Within r2SCAN-D4//ωB97X-D3(BJ), the gas-phase dissociation InCl(OMe) → In(OMe) + Cl (remark: not checked against measurements) is found to have a bond cleavage energy at 0 K of 2.23 eV.
Within CCSD(T)//ωB97X-D3(BJ), the gas-phase dissociation c-Si5H10 → H9Si5 (SMILES [SiH]1[SiH2][SiH2][SiH2][SiH2]1) + H (parent molecule: cyclopentasilane) (remark: not checked against measurements) is found to have a bond cleavage energy at 0 K of 3.64 eV.
the gas-phase dissociation InMe(SH) → InMe + SH was studied in ωB97M-V//ωB97X-D3(BJ) (remark: not checked against measurements), where its bond cleavage energy at 0 K equals 1.83 eV.
Within CCSD(T)//ωB97X-D3(BJ), the gas-phase dissociation Si(vinyl)Cl2 → Si(vinyl)Cl + Cl (remark: not checked against measurements) is found to have a bond cleavage energy at 0 K of 3.17 eV.
Within B2GP-PLYP-D3(BJ)//ωB97X-D3(BJ), Cl atom loss from gaseous MoCl$_4$I to form MoCl$_3$I (remark: not checked against measurements) is found to have a bond cleavage energy at 0 K of 2.10 eV.
IrCl3(OH) → IrCl2(OH) + Cl (gas phase) was studied in CCSD(T)//ωB97X-D3(BJ) (remark: not checked against measurements; a ground state's spin is unsure), where its bond cleavage energy at 0 K equals 2.28 eV.
the gas-phase dissociation SiMeI → SiI + CH3 was studied in CCSD(T)//ωB97X-D3(BJ) (remark: not checked against measurements), where its bond cleavage energy at 0 K equals 2.99 eV.
Within CCSD(T)//ωB97X-D3(BJ), F atom loss from gaseous SiF$_2$(NH$_2$)$_2$ to form SiF(NH$_2$)$_2$ (remark: not checked against measurements) is found to have a bond cleavage energy at 0 K of 7.12 eV.